Simulation summary

WC gives MnFeC2O6 (space group R-3) (1 + 1 superlattice) (remark: not the ground state) a largest local spin magnetic moment μ_spin of 4.161 Bohr magnetons.